Li5B2H2 [P-6m2, no. 187] was studied in r2SCAN, where its computed band gap Eg equals 0.00 eV.
Within r²SCAN+rVV10, Na10Ba2O7 [P-3m1, no. 164] is found to have a computed band gap Eg of 2.55 eV.